Simulation summary

Crystal  Method  Interface energy [J/m²]
NiSi/Si(110) interface, with Se segregation  r²SCAN  1.19
CaGe/Cd2SeTe(110) interface  r²SCAN  -1.12
Sn/ZnO(10-10) interface  r²SCAN  0.94
TiAl/CdTe(001) interface  r²SCAN  0.50
Ni3B on AlGaAs2(001)  r²SCAN  1.16
HfRh/N-terminated diamond(110) interface  r²SCAN  3.87
ScPd2Ga on 3C-SiC(001)  r²SCAN  0.86
α-FeSi2 on InGaAs2(110)  r²SCAN  1.85